Calculated properties

La6In2Ga (space group #189); r2SCAN; stiffness coefficient c11 56.6 GPa; stiffness coefficient c12 32.8 GPa; stiffness coefficient c13 33.0 GPa; stiffness coefficient c33 56.1 GPa; stiffness coefficient c44 18.5 GPa
Ba(NO2)2·H2O (space group #170); r2SCAN; in-plane electron effective mass m*ab 4.2 m0; me*[001] 8.7 m0
C2H6CdCl2N10 (space group #14); r2SCAN+rVV10; nearest-neighbour bond length d(N–H) 1.01 angstrom; N–N nearest-neighbor distance 1.28 angstrom; nearest-neighbour bond length d(C–N) 1.33 angstrom; nearest-neighbour bond length d(H–Cl) 2.31 angstrom; nearest-neighbour bond length d(Cd–N) 2.36 angstrom
Nb12IrPt3 (space group #47); r2SCAN; reflectance dip wavelength 580 nm; R_min at the reflectivity dip 64 %
Zr5ZnGe3 (space group P63/mcm); r2SCAN; interband ε2 averaged over 800–2500 nm 25
Li2Rh (space group #191); r2SCAN; atomic volume 13.2 A^3/atom
Fr2CuMnCl6 (space group #139); r2SCAN+U+rVV10; nearest-neighbour bond length d(Cu–Cl) 2.32 angstrom; nearest-neighbour bond length d(Mn–Cl) 2.37 angstrom; nearest-neighbour bond length d(Fr–Cl) 3.52 angstrom
LiPd2Au5 (space group #139); r2SCAN; real part of the dielectric function at 633 nm -10; imaginary part of the dielectric function at 633 nm 15